| formula | space group | case | functional | remark | Fermi velocity averaged over the Fermi surface [×10⁵ m/s] |
|---|---|---|---|---|---|
| SrAlGe | P-6m2 | r2SCAN structure | DFT (PBEsol) | the lattice has imaginary phonons at 295 K in one or more functionals | 6.27 |
| C14 WBe₂ | P6₃/mmc | structure optimized with r2SCAN | DFT (PBEsol) | - | 4.06 |
| Cd3 Y1 | Fm3̄m | structure optimized with r2SCAN | LAK | - | 9.15 |
| Mo3 N1 Pt2 | P4₁32 | structure optimized with r2SCAN | LAK | - | 2.32 |